Computed values

Crystal & Space group & Method & Calculated band gap Eg [eV] \\
\hline
InScSb2O8 & C2/c & HSE06 hybrid DFT & 3.90 \\
zirconium dichloride & R-3m & HSE06+D3 & 1.36 \\